DFT results

Ir1 Nb4 Pd3 Si4 (space group Pm) by DFT-HSE06 => density of states within about 0.4 eV of the Fermi level 0.383 states/eV per atom
Al7P5As2 (space group R3m), Ge substituting for As (site 1 of 2), 1 in 8 by DFT-HSE06 (remark: doubtful) => calculated widest gap near the Fermi level 1.172 eV, net spin moment of the cell 0.000 μB, largest spin moment on one atom 0.000 μB
C7 Ta5 V2 (space group R-3m) by rev-vdW-DF2 (remark: doubtful: it includes the strain energy of another functional's geometry) => energy of formation -0.61 eV per atom
Al2 Ce1 Ge2 (space group P-3m1), (11-20) slab, 8.5 Å film by DFT-r2SCAN (remark: doubtful) => net moment 0.32 μB per atom
SrAgSi (space group P63/mmc), neutral Ag-on-Si antisite, 24-atom cell by DFT-HSE06 => density of states within about 0.4 eV of the Fermi level 0.389 states/eV per atom
Mo2Si3C5 (space group Imm2) by DFT-PBEsol => volume 11.3 Å³ per atom
MgCd3Hg3S7 (space group P1), Al substituting for Hg (site 1 of 3), 1 in 6 by DFT-r2SCAN => substitution energy -1.68 eV
Ca1 La1 (space group P4/nmm) by DFT-r2SCAN (remark: doubtful) => mean Fermi velocity 3.033 10⁵ m/s
GaAlB2N4 (space group P3m1), Pb substituting for Ga (site 2 of 2), 12.5% Pb by rMS-RPBEl => net spin moment of the cell 1 μB, largest spin moment on one atom 0.288 μB
Ge2 Sn3 (space group Cm), neutral Sn vacancy defect (Vac$_{\mathrm{Sn}}$) (site 1 of 6), 30-atom cell, Ge-rich by DFT-r2SCAN => defect formation energy 1.89 eV
Fr2KAlCl6 (space group Fm-3m) by DFT-r2SCAN => energy of formation -2.11 eV per atom
Au3 Pd2 Sn2 (space group C2/m), (100) slab, 4.6 Å film by DFT (LDA) (remark: doubtful: it includes the strain energy of another functional's geometry) => surface energy 1.48 J/m²
Hf4ZnN2S (space group P-6m2), Se substituting for N, 1 in 8 by DFT-HSE06 (remark: doubtful: it includes the strain energy of another functional's geometry) => substitution energy 3.87 eV
Sc5ZrIn4 (space group P4/mmm), (110) surface, 9.3 Å film by DFT-r2SCAN (remark: doubtful: the cells may differ in a second way, such as a distortion that only some of them made, so their differences needn't come from the stated change) => density of states within about 0.2 eV of the Fermi level 0.768 states/eV per atom
Au1 I4 O12 Rb1 (space group P1), neutral O vacancy defect (Vac$_{\mathrm{O}}$) (site 6 of 6), 36-atom cell by DFT-HSE06 => mean outward shift of the defect site's first shell of neighbours -0.135 Å, largest shift of a host atom 0.321 Å
AuAlS2 (space group P2/c) by DFT-r2SCAN => lattice constant a 6.961 Å, lattice constant b 3.553 Å, lattice constant c 6.134 Å, density 6.359 g/cm³, mean distance to the nearest neighbour 2.346 Å, β of the conventional cell 97.31 °